| Crystal | Space group | Case | Functional | Remark | Result |
|---|---|---|---|---|---|
| MgS4Sb2 | Pnma | - | DFT-HSE06 | - | theoretical direct band gap 1.93 eV |
| Co7Dy2Mn3 | P-6m2 | - | DFT-r2SCAN | - | volume per atom 14.5 Å^3/atom |
| HfN4Zn4 | Pnnm | - | DFT-r2SCAN | - | volume per atom 11.7 Å^3/atom |
| AlCuInTe4 | P2_1/m | - | r²SCAN+rVV10 | - | volume per atom 30.1 Å^3/atom |
| In2BiSe | P4mm | no spin | r²SCAN+rVV10 | - | calculated density 7.75 g/cm³; cohesive energy per atom 2.92 eV atom⁻¹; density of states at the Fermi level 0.36 per eV per atom |
| VO2F | P1 | - | DFT-r2SCAN | - | formation enthalpy -2.64 eV atom⁻¹ |
| Hf4S5 | Pmn2_1 | non-spin-polarized | r²SCAN+rVV10 | - | theoretical electronic band gap 0.00 eV |
| Co2O7V2 | Fdd2 | - | r²SCAN+U | - | largest altermagnetic band splitting 0.29 eV; average AM spin splitting 0.044 eV; altermagnetic (AM) stabilisation energy ΔE = min(E_non-AM) − min(EAM) 0.2 meV per magnetic atom |
| Lu2FeCoC2 | Pmmm | - | DFT-PBEsol | - | rigidity modulus 71 GPa; Young's modulus E 185 GPa |
| GeNi3S5 | R-3m | - | r²SCAN+rVV10 | - | largest site-resolved magnetic moment 1.37 μB |
| Cs2EuO2 | P-1 | - | DFT-r2SCAN | the magnetic order is undecided | largest site-resolved magnetic moment 6.27 μB; saturation magnetization 0.39 T; unsigned degree of spin polarisation at EF 86 %; magnetic energy difference ΔE = E_other − EFM (lowest-energy other order) 2 meV per magnetic atom |
| Ga2GeO8SiSr | P2_1/c | start: HSE06 | GW (G0W0 from HSE06) | - | theoretical electronic band gap 7.29 eV |
| Sc2NbO5 | P-1 | - | DFT-r2SCAN | the magnetic order is undecided | largest site-resolved magnetic moment 0.30 μB; saturation magnetization 0.04 T |
| Fe6Li9O32P8V | Pm | element: Li | r²SCAN+U | - | theoretical bandgap after full lithium extraction 0.00 eV |
| BiILi2O5 | P1 | - | DFT-r2SCAN | - | formation enthalpy -1.27 eV atom⁻¹ |
| KZn2O2F | Cmc21 | - | DFT-r2SCAN | - | formation enthalpy -1.94 eV atom⁻¹ |